Task: estimate the r2SCAN result for the O atom (of those within 4 Å) whose 1s level changes most at an O vacancy holding one H (charge +1) in a-InGaZnO4 (low density, 4.75 g/cc) (remark: such values missed their lab check; a learned potential made the glass; some sites include a lasting rearrangement of the glass).
Answer: absolute value of C_Q(¹⁷O), averaged over the 3 sites with 2 In + 1 Zn coordination 5.72 MHz, size of the quadrupole coupling C_Q of ¹⁷O (mean over the 4 sites where it's bonded to 1 In, 1 Ga and 1 Zn) 4.64 MHz and absolute value of C_Q(¹⁷O), averaged over the 3 sites with 1 In + 3 Zn coordination 2.25 MHz